When a dilute Rh solute in Zr5Si4 (P41212) is calculated with r²SCAN, the ΔH_sol(Rh) is -0.25 eV, the rhodium solution energy E_sol at saturation is 1.26 eV and the change in crystal volume on incorporating a single rhodium impurity is -11.4 Å^3.